crystal	symmetry	system	theory	result
AlInN2	P-4m2	-	PET-OMat-S (machine-learned potential)	bulk elastic modulus 152 GPa
BiInSe3	-	two-dimensional structure, +1.2% in-plane uniaxial strain perpendicular to the shortest lattice vector	PBE	valence band maximum below the vacuum level 5.80 eV